[r²SCAN] huntite-type Fe3LaB4O12, +1.5% biaxial strain in the (0001) plane, other dimensions held (remark: not the ground state; doubtful): hole mass (harmonic mean over directions) = 6.678 m_e
[LDA] SnSiC2 (No. 186), -0.75% uniaxial strain along [11-20]: hole mass (harmonic mean over directions) = 0.514 m_e
[r²SCAN+rVV10] rock-salt CsF, at 1 GPa: hole mass (harmonic mean over directions) = 1.732 m_e
[TPSS] TlScS2 (No. 194), +2.4% biaxial strain in the (10-10) plane, other dimensions held: hole mass (harmonic mean over directions) = 0.365 m_e, energy relative to the unstrained cell = 9.278 meV/atom, mean in-plane stress, positive in tension = 2.796 GPa
[r²SCAN] ScAgSe2 (P212121), on the lattice of LuAgSe2: hole mass (harmonic mean over directions) = 0.591 m_e
[WC] La2BiAl3O9 (P-3m1) (remark: doubtful): hole mass (harmonic mean over directions) = 1.317 m_e
[r²SCAN] Sn2SiGeO8 (No. 59): hole mass (harmonic mean over directions) = 1.427 m_e, energy relative to the Imm2 order = -3.241 meV/atom
[PBE] Hg2BaSi2Se7 (No. 7), +1% biaxial strain in the (001) plane: hole mass (harmonic mean over directions) = 0.811 m_e